Calculated properties

At the r2SCAN+rVV10 level, a Pca2_1 HfO₂ (111) slab in vacuum (6 cation layers) (polar axis c, with 1 × (OH⁻ added on the positive face and H⁺ added on the negative face), doped with 2 Gd for Hf and 1 O vacancy per 45 Å² cell, dopants in the outermost cation layer at the polarization's negative face) (remark: not checked against measurements; includes a lasting rearrangement of the host) shows an E_sol (from bixbyite Gd₂O₃, releasing m-HfO₂) of -0.564 eV per Gd.